{"compound": "cubic Mo", "space_group": "Im-3m", "system": "pair of boron and nitrogen interstitials, supercell with 108 lattice sites", "method": "PBEsol on rescaled r2SCAN geometries", "remark": "not checked against measurements; the interaction reaches far, so further shells and periodic images may matter; only an order of magnitude, with no vibrational entropy", "base-10 logarithm of the mass-action constant for pair formation at 100 °C (dilute solution, concentrations per host atom)": 6.3, "base-10 logarithm of the mass-action constant for pair formation at 400 °C (dilute solution, concentrations per host atom)": 3.8}
{"compound": "Cu", "space_group": "Fm-3m", "system": "V-C pair (V on Cu's site and interstitial C), 108-site supercell", "method": "PBEsol on rescaled r2SCAN geometries", "remark": "not checked against measurements; only an order of magnitude, with no vibrational entropy", "base-10 logarithm of the mass-action constant for pair formation at 100 °C (dilute solution, concentrations per host atom)": 16.4, "base-10 logarithm of the mass-action constant for pair formation at 400 °C (dilute solution, concentrations per host atom)": 9.4}